amorphous InGaZnO4, In atom (bonded to 6 O; 3.41 Å from the defect) at interstitial H (charge -1; as a hydroxyl; nearest metals Zn at 2.6 Å, Zn at 2.7 Å, In at 2.7 Å, Ga at 3.1 Å and Ga at 3.3 Å) / HSE06 on r2SCAN geometries (remark: such values missed their lab check, which had only other elements; a learned potential made the glass; metals trap two of the electrons, and in HSE06 such forms are almost never as stable as charge +1; includes a lasting rearrangement of the glass) / ¹¹⁵In nuclear quadrupole coupling constant (C_Q): -146 MHz
amorphous Al<sub>2</sub>O<sub>3</sub> with 7.2×10¹⁴ OH/cm², reaction PhSH → SPh* + H* (by S-H scission; PhSH = benzenethiol), 1.11 nm² cell, gas at 10 Pa / transition-state theory on HSE06-D3(BJ)//r2SCAN+rVV10 (remark: r2SCAN+rVV10 missed its lab check on sticking probabilities; one patch of a glass that a learned potential made; the product can fall back, so it assumes a further step that takes 1 s; the slab has a lower form; with estimated vibrations) / lg(r<sub>net</sub> / s⁻¹) per site, competing pathways excluded, T = 150 °C: -3.8 / lg(r<sub>net</sub> / s⁻¹) per site, competing pathways excluded, T = 250 °C: -5.8 / lg(r<sub>net</sub> / s⁻¹) per site, competing pathways excluded, T = 350 °C: -7.3 / lg(r<sub>net</sub> / s⁻¹) per site, competing pathways excluded, T = 450 °C: -8.4
amorphous TiO<sub>2</sub> with 4.1×10¹⁴ OH/cm², tetrakis(dimethylamido)hafnium adsorbed on a full inhibitor layer of pyridine (bound by pyridine + H* → C5H6N*; 1.4 per nm²), 1.46 nm² cell, gas at 10 Pa / transition-state theory on r2SCAN+rVV10 (remark: not checked against measurements; one patch of a glass that a learned potential made; the reference layer relaxed to a lower form; with estimated vibrations) / log10 of the equilibrium fractional coverage by the intact molecule at 250 °C, ignoring reactions: -1.6
Pca2₁ HfO<sub>2</sub> with 3.12% Sr on cation sites, compensated by vacancies on 1.56% of O sites, (001) film at -2% biaxial strain, one quasi-random Hf31SrO63 cell, uniform polarization reversal with oxygen crossing the cation planes, through Pbcm / LDA (remark: the same calculation in r2SCAN+rVV10 missed its lab check; real films switch at far lower fields) / intrinsic coercive field from the maximum slope of the switching path, forward: 23.6 MV/cm / theoretical intrinsic coercivity from the steepest slope of the polarization-reversal path, backward: 21.6 MV/cm